Relaxed structures from a DFT study of these cases:
- an N vacancy with added H near the interface of Al2O3 on GaN(0001)
- an N vacancy near the interface of Al2O3 on GaN(0001)

They can include metastable forms and reference structures, such as a clean host or a free molecule. Learned potentials proposed many of the starting structures, and made any amorphous part.

A periodic cell (Al52Ga75H5N74O79), relaxed in r2SCAN:
285
Lattice="11.4785 0 0 -0.4415 11.47 0 -0.3313 -0.3754 23.6772" pbc="T T T"
N 7.839 5.493 0.026
N 0.78 10.077 0.036
N 8.717 2.448 0.095
N 2.507 3.999 0.079
N 10.934 4.778 0.112
N 6.947 8.55 0.147
N 6.519 0.165 0.227
N 0.325 1.675 0.18
N 4.727 6.259 0.17
N 1.667 7.054 0.248
N 3.887 9.356 0.195
N 10.033 7.831 0.286
N 9.141 10.882 0.28
Ga 5.141 1.479 0.671
Ga 2.142 2.19 0.705
Ga 10.456 2.993 0.745
Ga 7.334 3.732 0.662
Ga 2.528 10.622 0.748
Ga 8.281 0.723 0.84
Ga 4.29 4.463 0.757
Ga 1.204 5.236 0.795
Ga 9.554 6.002 0.785
Ga 6.535 6.746 0.767
Ga 3.458 7.564 0.828
Ga 0.33 8.347 0.838
Ga 5.652 9.82 0.827
Ga 10.953 11.326 0.796
Ga 8.669 9.077 0.882
N 5.164 1.435 2.661
N 2.094 2.201 2.676
N 10.477 2.945 2.69
N 7.37 3.722 2.659
N 4.276 4.485 2.722
N 1.196 5.252 2.733
N 9.579 6.017 2.727
N 6.503 6.785 2.724
N 2.522 10.618 2.713
N 10.941 11.359 2.738
N 8.266 0.677 2.765
N 3.404 7.551 2.769
N 0.344 8.312 2.776
N 8.707 9.083 2.804
N 5.628 9.845 2.762
Ga 3.411 0.934 3.346
Ga 0.337 1.686 3.348
Ga 8.701 2.473 3.348
Ga 5.615 3.21 3.327
Ga 10.899 4.732 3.339
Ga 7.813 5.493 3.343
Ga 6.487 0.178 3.362
Ga 2.51 3.981 3.38
Ga 4.74 6.269 3.36
Ga 1.645 7.009 3.427
Ga 10.043 7.794 3.383
Ga 6.94 8.561 3.402
Ga 3.848 9.348 3.373
Ga 0.781 10.095 3.409
Ga 9.163 10.877 3.392
N 6.496 0.173 5.311
N 3.403 0.937 5.311
N 0.338 1.677 5.307
N 8.698 2.446 5.3
N 5.613 3.221 5.287
N 2.486 4 5.349
N 10.838 4.708 5.254
N 7.807 5.511 5.291
N 4.738 6.289 5.315
N 10.056 7.8 5.334
N 6.958 8.582 5.346
N 3.848 9.347 5.325
N 9.175 10.873 5.341
N 1.633 6.975 5.392
N 0.775 10.079 5.358
Ga 5.171 1.444 5.945
Ga 10.468 2.929 5.937
Ga 7.385 3.73 5.931
Ga 4.281 4.5 5.916
Ga 9.569 6.015 5.928
Ga 6.51 6.791 5.947
Ga 8.27 0.666 5.953
Ga 2.085 2.214 5.975
Ga 3.405 7.554 5.954
Ga 0.344 8.285 5.999
Ga 8.743 9.082 5.97
Ga 5.623 9.861 5.953
Ga 2.534 10.625 5.975
Ga 10.943 11.372 5.986
Ga 1.055 5.186 6.108
N -0.054 -0.101 7.945
N 8.301 0.664 7.906
N 5.18 1.454 7.896
N 10.5 2.905 7.895
N 7.43 3.737 7.88
N 4.368 4.518 7.86
N 9.591 6.025 7.878
N 6.557 6.819 7.892
N 3.497 7.64 7.899
N 8.796 9.086 7.922
N 5.666 9.898 7.901
N 2.54 10.647 7.93
N 2.103 2.254 7.95
N 0.394 8.268 7.967
Ga 11.01 4.753 8.331
Ga 8.744 2.451 8.525
Ga 5.674 3.23 8.497
Ga 7.859 5.522 8.543
Ga 4.792 6.318 8.493
Ga 7.003 8.618 8.508
Ga 3.91 9.416 8.544
Ga 6.53 0.212 8.553
Ga 3.43 0.946 8.591
Ga 0.35 1.68 8.618
Ga 2.707 3.959 8.625
H 2.147 5.579 8.638
Ga 10.086 7.762 8.582
Ga 0.802 10.087 8.622
Ga 9.207 10.881 8.57
Ga 1.815 7.196 8.703
N 5.655 3.267 10.423
N 10.943 4.767 10.42
N 4.801 6.335 10.419
N 7.011 8.674 10.442
N 6.512 0.265 10.502
N 3.416 0.938 10.544
N 8.763 2.47 10.463
N 7.842 5.537 10.506
N 10.095 7.766 10.537
N 3.882 9.399 10.488
N 9.235 10.897 10.518
N 0.366 1.649 10.617
N 2.637 3.966 10.561
N 0.818 10.04 10.584
N 1.726 7.09 10.654
Ga 7.417 3.728 11.046
Ga 1.252 5.24 10.986
Ga 10.507 2.974 11.079
Ga 4.417 4.572 11.09
Ga 6.545 6.875 11.065
Ga 3.538 7.617 11.124
Ga 8.794 9.119 11.085
Ga 5.667 9.938 11.062
Ga 8.309 0.69 11.168
Ga 5.171 1.534 11.165
Ga 2.136 2.209 11.232
Ga 9.58 6.015 11.223
Ga 2.557 10.627 11.214
Ga -0.058 -0.176 11.295
Ga 0.342 8.275 11.293
H 8.348 0.643 12.701
O 1.077 5.047 12.816
O 6.616 7.383 12.832
O 4.816 1.95 12.93
O 7.326 3.378 12.87
O 4.796 4.794 12.926
O 3.917 7.52 12.914
O 9.095 8.98 12.917
O 5.374 9.995 12.879
O 10.397 3.034 13.035
O 1.832 2.465 13.065
O 9.071 6.133 13.106
O -0.231 10.728 13.09
O 2.58 10.85 13.101
O 0.23 7.883 13.191
Al 5.611 3.317 13.742
Al 8.178 7.675 13.653
Al 0.495 3.61 13.781
Al 5.335 8.379 13.814
Al 8.744 2.904 13.858
Al 4.041 6.071 13.933
Al 0.835 6.389 13.933
Al 4.197 10.879 13.927
Al 10.583 9.228 14.072
Al 1.142 11.174 14.312
Al 2.816 2.433 14.561
O 8.647 1.34 14.743
O -0.29 5.237 14.818
O 2.428 6.202 14.752
Al 9.344 5.729 14.895
O 6.981 8.618 14.851
O 5.517 0.481 15.007
O 4.108 3.619 14.993
O 4.276 9.418 14.972
O 5.099 6.853 15.074
O 9.645 7.62 15.095
O 0.399 0.814 15.158
O 3.011 0.777 15.241
O 6.638 2.985 15.229
O 8.982 4.009 15.17
O 0.717 9.665 15.24
O 9.445 10.25 15.218
Al 10.132 0.508 15.367
O 1.33 3.178 15.372
Al 7.013 1.182 15.585
O 7.538 5.938 15.643
Al 7.963 9.642 15.944
Al 6.516 7.316 16.131
Al 7.464 4.221 16.283
Al 4.483 0.846 16.497
Al 2.416 6.494 16.504
O 7.247 11.097 16.55
Al 0.607 1.975 16.636
Al -0.16 5.05 16.621
Al 4.348 3.973 16.725
Al 4.072 9.158 16.659
O 2.58 8.222 16.834
O 10.313 1.424 16.852
O 0.745 6.478 16.9
Al 0.98 9.125 16.891
O 9.731 5.818 16.957
Al 9.626 7.603 17.012
O 7.975 8.269 17.081
O 6.135 1.44 17.203
O 3.806 2.379 17.275
O 5.923 4.533 17.368
O 3.229 5.221 17.411
O 5.331 8.059 17.35
O 10.772 8.897 17.429
O -0.043 3.544 17.514
O 3.964 10.755 17.453
O 8.497 3.817 17.768
Al 9.555 2.459 18.029
Al 7.135 0.368 18.074
O 1.498 1.392 18.113
O 1.552 9.862 18.478
Al 9.052 5.359 18.692
O 8.479 1.19 18.76
Al 3.283 2.324 18.962
O 9.692 7.224 18.997
Al 5.061 7.678 19.062
Al 10.257 9.298 19.111
Al 1.518 -0.019 19.209
Al 5.88 4.642 19.198
O 5.892 10.795 19.247
O 2.116 3.68 19.336
O 8.666 10.118 19.344
O -0.644 11.017 19.303
Al 0.294 3.468 19.391
Al 2.917 5.32 19.371
O 4.635 6.014 19.42
O 3.734 8.813 19.418
Al 4.075 10.654 19.356
O 10.553 2.191 19.509
O 10.692 4.958 19.456
O 1.664 6.643 19.459
O 3.382 0.606 19.597
Al 9.847 0.496 19.675
O 4.787 3.277 19.664
O 7.525 5.21 19.701
Al 1.932 8.446 19.652
Al -0.204 6.666 19.815
O 6.485 8.093 19.938
Al 7.098 9.687 19.864
O 0.104 8.504 20.076
O 1.564 -0.281 21.137
O 6.708 2.084 21.332
O 0.523 3.621 21.309
O 3.029 5.13 21.3
O 3.961 10.619 21.325
O 9.303 0.624 21.406
O 3.385 2.284 21.548
Al 5.218 2.94 21.549
O 5.788 4.772 21.524
O 2.026 8.649 21.472
O 8.944 3.852 21.572
Al 7.586 5.13 21.645
O 10.773 6.319 21.556
O 7.226 9.757 21.634
Al 3.149 0.455 21.678
O 8.009 6.92 21.723
O 4.813 7.64 21.744
O 10.012 9.262 21.733
Al 0.461 9.588 21.765
Al 8.325 2.128 21.885
Al 2.219 3.64 21.871
Al 10.59 4.517 21.907
Al 6.617 8.067 21.886
Al 4.459 5.894 21.985
Al 3.649 9.001 22.018
Al 9.617 7.526 22.138
Al 8.749 10.475 22.14
H -0.015 1.27 22.836
H 6.219 -0.242 22.882
H 1.335 6.711 22.906
N 5.237 2.862 23.645
N 3.074 0.506 23.652

A periodic cell (Al52Ga75H5N74O79, charge +1, net moment 1 μB), relaxed in r2SCAN:
285
Lattice="11.4785 0 0 -0.4415 11.47 0 -0.3313 -0.3754 23.6772" pbc="T T T"
N 7.863 5.503 0.041
N 0.796 10.101 0.03
N 8.743 2.466 0.112
N 2.529 4.014 0.08
N 10.955 4.795 0.123
N 6.544 0.183 0.231
N 0.338 1.698 0.188
N 4.756 6.27 0.162
N 1.688 7.074 0.247
N 6.965 8.56 0.151
N 3.91 9.378 0.181
N 10.043 7.839 0.287
N 9.156 10.896 0.285
Ga 5.163 1.492 0.668
Ga 2.161 2.2 0.691
Ga 7.357 3.745 0.671
Ga 4.319 4.476 0.741
Ga 2.548 10.636 0.733
Ga 8.304 0.741 0.848
Ga 10.476 3.018 0.763
Ga 1.227 5.253 0.787
Ga 9.576 6.012 0.796
Ga 6.56 6.756 0.768
Ga 3.495 7.585 0.795
Ga 0.339 8.372 0.811
Ga 5.675 9.838 0.817
Ga 10.967 11.348 0.789
Ga 8.685 9.091 0.881
N 5.19 1.453 2.665
N 2.114 2.21 2.669
N 10.507 2.985 2.722
N 7.401 3.738 2.68
N 4.316 4.499 2.71
N 1.236 5.281 2.741
N 6.539 6.793 2.734
N 3.46 7.58 2.733
N 0.348 8.354 2.746
N 2.545 10.634 2.702
N 10.955 11.389 2.736
N 8.294 0.703 2.779
N 9.618 6.023 2.754
N 8.728 9.099 2.807
N 5.659 9.867 2.757
Ga 3.438 0.946 3.333
Ga 5.646 3.224 3.331
Ga 2.56 3.981 3.326
Ga 4.772 6.281 3.346
Ga 1.688 7.087 3.323
Ga 6.514 0.196 3.361
Ga 0.355 1.707 3.352
Ga 8.731 2.494 3.368
Ga 10.945 4.76 3.366
Ga 7.847 5.505 3.361
Ga 10.062 7.811 3.379
Ga 6.961 8.576 3.399
Ga 3.88 9.375 3.354
Ga 0.798 10.13 3.386
Ga 9.183 10.892 3.392
N 6.524 0.192 5.315
N 3.424 0.949 5.3
N 0.347 1.701 5.317
N 8.75 2.479 5.331
N 5.643 3.233 5.303
N 2.545 3.991 5.309
N 7.866 5.517 5.322
N 4.766 6.29 5.311
N 1.69 7.116 5.263
N 10.069 7.804 5.338
N 6.971 8.588 5.346
N 3.879 9.376 5.311
N 0.786 10.123 5.336
N 9.188 10.882 5.345
N 10.972 4.76 5.353
Ga 1.268 5.335 5.8
Ga 5.189 1.451 5.944
Ga 4.314 4.504 5.926
Ga 6.541 6.795 5.946
Ga 3.455 7.589 5.918
Ga 5.646 9.878 5.949
Ga 11.389 -0.078 5.987
Ga 8.294 0.684 5.957
Ga 2.1 2.205 5.961
Ga 10.517 2.967 5.981
Ga 7.411 3.739 5.953
Ga 9.627 6.022 5.976
Ga 0.345 8.341 5.954
Ga 8.75 9.09 5.969
Ga 2.549 10.637 5.96
H 1.45 5.682 7.496
N -0.08 -0.11 7.948
N 8.289 0.65 7.912
N 5.167 1.445 7.896
N 2.077 2.175 7.93
N 10.502 2.916 7.946
N 7.402 3.731 7.909
N 4.253 4.505 7.882
N 9.653 5.979 7.936
N 6.546 6.795 7.895
N 3.452 7.58 7.877
N 0.341 8.303 7.918
N 8.771 9.065 7.922
N 5.639 9.874 7.899
N 2.53 10.616 7.915
Ga 5.625 3.224 8.512
Ga 4.771 6.288 8.493
Ga 6.979 8.605 8.515
Ga 3.881 9.374 8.537
Ga 6.509 0.192 8.555
Ga 3.427 0.904 8.588
Ga 8.71 2.422 8.553
Ga 2.598 3.861 8.644
Ga 7.845 5.514 8.571
Ga 1.72 7.168 8.562
Ga 10.066 7.765 8.596
Ga 0.786 10.086 8.613
Ga 9.188 10.859 8.58
Ga 0.333 1.644 8.651
Ga 10.837 4.652 8.706
N 5.627 3.242 10.433
N 4.776 6.304 10.411
N 6.981 8.655 10.445
N 6.477 0.233 10.499
N 3.393 0.905 10.54
N 8.73 2.425 10.489
N 7.804 5.521 10.528
N 1.687 6.989 10.505
N 10.06 7.73 10.543
N 3.845 9.354 10.473
N 9.211 10.868 10.524
N 0.34 1.611 10.643
N 2.612 3.943 10.562
N 10.825 4.708 10.647
N 0.798 9.992 10.572
Ga 1.2 5.178 10.996
Ga 7.39 3.703 11.06
Ga 4.394 4.548 11.101
Ga 6.504 6.863 11.078
Ga 3.489 7.567 11.085
Ga 8.764 9.095 11.098
Ga 5.625 9.909 11.068
Ga 8.267 0.641 11.188
Ga 5.144 1.505 11.173
Ga 2.116 2.168 11.248
Ga 10.454 2.874 11.2
Ga 2.533 10.589 11.214
Ga 9.505 6.016 11.321
Ga 0.325 8.214 11.251
Ga -0.52 11.24 11.307
H 8.297 0.571 12.72
O 1.116 5.023 12.834
O 6.566 7.395 12.835
O 4.79 1.928 12.941
O 7.315 3.357 12.878
O 4.787 4.778 12.929
O 3.859 7.497 12.885
O 9.07 8.949 12.922
O 5.31 9.999 12.876
O 1.825 2.44 13.067
O 10.389 2.979 13.116
O 0.232 7.835 13.144
O -0.256 10.693 13.096
O 2.543 10.832 13.086
O 9.005 6.131 13.156
Al 8.121 7.676 13.678
Al 5.602 3.295 13.757
Al 0.503 3.595 13.812
Al 5.277 8.391 13.815
Al 8.711 2.901 13.914
Al 4.026 6.063 13.927
Al 0.845 6.371 13.941
Al 4.149 10.912 13.949
Al 10.56 9.19 14.084
Al 1.124 11.128 14.31
Al 2.833 2.393 14.551
O 8.649 1.322 14.754
O -0.287 5.225 14.824
O 2.428 6.19 14.768
Al 9.335 5.742 14.934
O 6.957 8.629 14.857
O 5.538 0.474 15.016
O 4.118 3.588 14.996
O 4.235 9.429 14.975
O 5.076 6.87 15.06
O 9.655 7.63 15.104
O 3.053 0.727 15.212
O 0.42 0.774 15.185
O 6.661 2.976 15.227
O 8.975 4.023 15.199
O 0.703 9.608 15.226
O 9.434 10.245 15.217
Al 10.143 0.5 15.375
O 1.356 3.144 15.374
Al 7.026 1.17 15.603
O 7.521 5.949 15.654
Al 7.953 9.646 15.952
Al 6.495 7.325 16.134
Al 7.456 4.227 16.299
Al 4.504 0.841 16.508
Al 2.419 6.497 16.516
Al 0.617 1.975 16.647
Al -0.16 5.069 16.636
O 7.252 11.099 16.572
Al 4.338 3.964 16.728
Al 4.065 9.165 16.667
O 10.319 1.448 16.844
O 0.739 6.509 16.892
O 2.585 8.221 16.85
Al 0.971 9.098 16.892
O 9.728 5.831 16.956
Al 9.62 7.617 17.031
O 7.966 8.272 17.084
O 6.145 1.449 17.214
O 3.805 2.368 17.275
O 5.915 4.529 17.366
O 3.224 5.215 17.416
O 5.323 8.061 17.352
O 10.762 8.914 17.438
O -0.016 3.56 17.514
O 3.977 10.759 17.466
O 8.498 3.828 17.78
Al 9.556 2.468 18.033
Al 7.143 0.379 18.092
O 1.508 1.4 18.122
O 1.552 9.862 18.473
Al 9.056 5.368 18.701
O 8.49 1.2 18.768
Al 3.289 2.324 18.965
O 9.694 7.225 19
Al 5.069 7.685 19.069
Al 10.267 9.319 19.119
Al 1.53 -0.016 19.209
Al 5.887 4.644 19.197
O 5.903 10.804 19.26
O -0.633 11.031 19.314
Al 0.306 3.477 19.391
O 2.13 3.683 19.353
Al 2.923 5.327 19.376
O 4.644 6.018 19.424
O 3.744 8.821 19.431
O 8.677 10.132 19.358
Al 4.09 10.662 19.365
O 10.561 2.205 19.508
O 10.702 4.966 19.455
O 1.67 6.649 19.455
O 3.392 0.611 19.603
Al 1.939 8.453 19.65
Al 9.859 0.511 19.685
O 4.802 3.276 19.665
O 7.529 5.216 19.705
Al -0.198 6.674 19.817
O 6.497 8.101 19.938
Al 7.109 9.695 19.869
O 0.109 8.511 20.079
O 1.579 -0.271 21.139
O 6.729 2.087 21.345
O 0.533 3.629 21.316
O 3.04 5.145 21.304
O 3.978 10.633 21.327
O 9.322 0.637 21.418
Al 5.237 2.943 21.547
O 5.803 4.773 21.53
O 2.036 8.657 21.471
O 3.405 2.295 21.555
O 8.959 3.864 21.582
Al 7.599 5.136 21.644
O 10.783 6.327 21.559
O 7.238 9.764 21.64
Al 3.165 0.467 21.673
O 8.018 6.924 21.726
O 4.829 7.648 21.744
O 10.023 9.27 21.741
Al 0.473 9.601 21.759
Al 8.345 2.139 21.896
Al 2.233 3.65 21.864
Al 10.604 4.527 21.912
Al 6.63 8.074 21.887
Al 4.479 5.901 21.974
Al 3.664 9.012 22.001
Al 9.625 7.533 22.137
Al 8.761 10.484 22.142
H -0.017 1.303 22.844
H 6.248 -0.219 22.886
H 1.353 6.722 22.903
N 3.095 0.52 23.651
N 5.264 2.871 23.651

A periodic cell (Al52Ga75H5N74O79, charge +1, net moment 1 μB), relaxed in r2SCAN:
285
Lattice="11.4785 0 0 -0.4415 11.47 0 -0.3313 -0.3754 23.6772" pbc="T T T"
N 7.846 5.495 0.031
N 0.786 10.083 0.036
N 8.724 2.452 0.099
N 2.515 4.002 0.08
N 10.94 4.782 0.118
N 6.954 8.552 0.149
N 6.527 0.168 0.228
N 0.329 1.68 0.18
N 4.736 6.262 0.167
N 3.894 9.361 0.19
N 1.674 7.058 0.252
N 10.036 7.833 0.288
N 9.146 10.886 0.282
Ga 5.149 1.481 0.665
Ga 2.149 2.189 0.691
Ga 10.462 2.997 0.742
Ga 7.342 3.734 0.66
Ga 4.303 4.466 0.743
Ga 2.535 10.624 0.74
Ga 8.288 0.727 0.839
Ga 1.211 5.239 0.787
Ga 9.559 6.005 0.782
Ga 6.543 6.749 0.763
Ga 3.471 7.57 0.813
Ga 0.333 8.354 0.827
Ga 5.66 9.825 0.821
Ga 10.958 11.331 0.791
Ga 8.674 9.082 0.878
N 5.173 1.438 2.662
N 2.102 2.198 2.67
N 10.486 2.951 2.697
N 7.382 3.725 2.666
N 4.294 4.489 2.714
N 1.209 5.257 2.741
N 9.589 6.02 2.734
N 6.515 6.787 2.727
N 2.53 10.62 2.711
N 10.947 11.366 2.738
N 8.275 0.683 2.769
N 3.422 7.559 2.758
N 0.347 8.323 2.77
N 8.715 9.088 2.805
N 5.638 9.85 2.761
Ga 3.422 0.933 3.338
Ga 0.344 1.689 3.344
Ga 8.709 2.475 3.349
Ga 5.629 3.21 3.322
Ga 2.538 3.97 3.337
Ga 10.903 4.735 3.322
Ga 7.821 5.495 3.342
Ga 4.752 6.272 3.349
Ga 6.496 0.181 3.358
Ga 1.661 7.037 3.38
Ga 10.048 7.8 3.378
Ga 6.948 8.566 3.397
Ga 3.86 9.356 3.365
Ga 0.788 10.106 3.4
Ga 9.17 10.88 3.388
N 6.505 0.177 5.311
N 3.411 0.938 5.308
N 0.344 1.684 5.311
N 8.717 2.454 5.31
N 5.627 3.222 5.289
N 2.522 3.986 5.326
N 10.864 4.718 5.276
N 7.825 5.512 5.299
N 4.749 6.29 5.31
N 10.061 7.8 5.336
N 6.964 8.585 5.344
N 3.856 9.35 5.322
N 9.182 10.876 5.341
N 1.651 7.011 5.362
N 0.78 10.087 5.353
Ga 5.179 1.444 5.942
Ga 10.482 2.931 5.946
Ga 7.396 3.731 5.934
Ga 4.31 4.503 5.912
Ga 1.134 5.218 5.862
Ga 9.58 6.024 5.935
Ga 6.522 6.796 5.941
Ga 3.429 7.562 5.946
Ga 5.63 9.865 5.95
Ga 11.388 -0.095 5.985
Ga 8.277 0.668 5.95
Ga 2.092 2.202 5.97
Ga 0.34 8.303 5.99
Ga 8.744 9.087 5.967
Ga 2.54 10.627 5.97
N -0.058 -0.101 7.946
N 8.296 0.657 7.906
N 5.177 1.454 7.894
N 2.095 2.251 7.944
N 10.504 2.908 7.911
N 7.429 3.738 7.888
N 4.354 4.523 7.862
N 9.588 6.031 7.89
N 6.552 6.822 7.888
N 3.474 7.61 7.898
N 8.79 9.085 7.921
N 5.653 9.889 7.899
N 2.537 10.641 7.925
N 0.38 8.268 7.955
H 1.819 5.47 8.384
Ga 8.722 2.429 8.538
Ga 5.667 3.226 8.501
Ga 10.804 4.702 8.519
Ga 4.793 6.317 8.497
Ga 6.997 8.622 8.513
Ga 3.897 9.402 8.545
Ga 6.52 0.204 8.554
Ga 3.43 0.938 8.59
Ga 0.354 1.666 8.637
Ga 2.713 3.935 8.623
Ga 7.828 5.528 8.556
Ga 10.078 7.78 8.594
Ga 0.8 10.085 8.621
Ga 9.204 10.877 8.576
Ga 1.786 7.18 8.678
N 5.646 3.263 10.423
N 4.797 6.33 10.417
N 7.004 8.671 10.444
N 6.501 0.258 10.5
N 3.408 0.935 10.539
N 8.753 2.458 10.471
N 2.626 3.977 10.542
N 10.907 4.748 10.485
N 7.831 5.535 10.514
N 10.087 7.756 10.542
N 3.87 9.388 10.483
N 9.23 10.891 10.521
N 0.361 1.64 10.626
N 1.72 7.058 10.613
N 0.814 10.024 10.58
Ga 1.24 5.228 11.004
Ga 10.489 2.931 11.133
Ga 7.407 3.722 11.054
Ga 4.415 4.571 11.095
Ga 6.534 6.877 11.077
Ga 3.529 7.607 11.12
Ga 8.785 9.116 11.098
Ga 5.654 9.932 11.068
Ga 8.294 0.673 11.178
Ga 5.163 1.528 11.169
Ga 2.134 2.206 11.235
Ga 2.551 10.62 11.217
Ga 9.549 6.027 11.271
Ga 0.34 8.259 11.289
Ga -0.503 11.276 11.305
H 8.331 0.62 12.71
O 1.073 5.045 12.823
O 6.608 7.388 12.838
O 4.8 1.954 12.929
O 7.321 3.373 12.871
O 4.793 4.793 12.924
O 3.906 7.516 12.908
O 9.092 8.97 12.921
O 5.356 9.998 12.879
O 1.832 2.474 13.058
O 10.391 3.023 13.06
O 9.057 6.13 13.124
O -0.234 10.718 13.092
O 2.57 10.845 13.095
O 0.233 7.869 13.178
Al 8.166 7.677 13.673
Al 5.606 3.312 13.751
Al 0.494 3.61 13.8
Al 5.323 8.385 13.822
Al 8.726 2.904 13.883
Al 4.04 6.07 13.935
Al 0.837 6.387 13.948
Al 4.183 10.888 13.937
Al 10.579 9.219 14.084
Al 1.14 11.16 14.318
Al 2.825 2.421 14.553
O 8.649 1.332 14.745
O -0.287 5.228 14.824
O 2.432 6.196 14.754
Al 9.344 5.732 14.917
O 6.976 8.624 14.856
O 5.523 0.485 15.005
O 4.115 3.612 14.992
O 4.268 9.423 14.975
O 5.096 6.86 15.071
O 9.648 7.624 15.097
O 0.406 0.802 15.168
O 3.025 0.76 15.225
O 6.651 2.983 15.224
O 8.981 4.013 15.183
O 0.711 9.643 15.236
O 9.442 10.25 15.22
Al 10.137 0.508 15.374
O 1.344 3.165 15.37
Al 7.018 1.177 15.591
O 7.536 5.943 15.645
Al 7.961 9.646 15.952
Al 6.512 7.32 16.137
Al 7.461 4.225 16.29
Al 4.491 0.847 16.5
Al 2.422 6.5 16.506
Al 0.613 1.981 16.642
Al -0.154 5.065 16.633
O 7.248 11.1 16.558
Al 4.342 3.973 16.726
Al 4.074 9.164 16.665
O 10.316 1.443 16.848
O 2.588 8.225 16.838
O 0.742 6.51 16.876
Al 0.977 9.107 16.891
O 9.733 5.824 16.956
Al 9.624 7.609 17.025
O 7.973 8.271 17.084
O 6.139 1.447 17.204
O 3.804 2.377 17.271
O 5.919 4.534 17.364
O 3.222 5.219 17.412
O 5.331 8.061 17.353
O 10.766 8.906 17.432
O -0.018 3.558 17.515
O 3.97 10.761 17.458
O 8.497 3.825 17.773
Al 9.549 2.462 18.034
Al 7.135 0.375 18.081
O 1.506 1.397 18.117
O 1.551 9.859 18.475
Al 9.053 5.363 18.698
O 8.481 1.193 18.764
Al 3.28 2.322 18.959
O 9.692 7.223 18.999
Al 5.064 7.681 19.066
Al 10.262 9.309 19.114
Al 1.523 -0.019 19.208
Al 5.881 4.642 19.196
O 2.121 3.681 19.349
O 5.896 10.799 19.252
O -0.639 11.025 19.305
Al 0.299 3.472 19.392
Al 2.917 5.323 19.374
O 4.636 6.015 19.422
O 3.738 8.816 19.424
O 8.671 10.124 19.352
Al 4.081 10.657 19.361
O 10.554 2.198 19.507
O 10.695 4.961 19.459
O 1.662 6.645 19.452
O 3.385 0.608 19.601
Al 9.852 0.502 19.679
O 4.791 3.276 19.661
O 7.524 5.212 19.703
Al 1.935 8.448 19.651
Al -0.204 6.67 19.819
O 6.49 8.096 19.94
Al 7.102 9.691 19.867
O 0.105 8.507 20.079
O 1.569 -0.28 21.139
O 6.714 2.083 21.335
O 0.525 3.621 21.314
O 3.03 5.139 21.303
O 3.968 10.623 21.327
O 9.312 0.629 21.411
Al 5.223 2.939 21.542
O 5.791 4.77 21.527
O 2.029 8.648 21.473
O 3.393 2.287 21.554
O 8.947 3.856 21.577
Al 7.589 5.131 21.641
O 10.777 6.322 21.561
O 7.23 9.76 21.637
Al 3.155 0.458 21.672
O 8.012 6.92 21.726
O 4.82 7.642 21.745
O 10.017 9.265 21.74
Al 0.465 9.59 21.761
Al 8.331 2.13 21.885
Al 2.223 3.643 21.864
Al 10.594 4.52 21.906
Al 6.622 8.069 21.884
Al 4.465 5.896 21.978
Al 3.654 9.003 22.01
Al 9.619 7.529 22.138
Al 8.754 10.478 22.139
H -0.016 1.276 22.836
H 6.229 -0.237 22.883
H 1.34 6.712 22.908
N 5.248 2.862 23.648
N 3.082 0.507 23.651
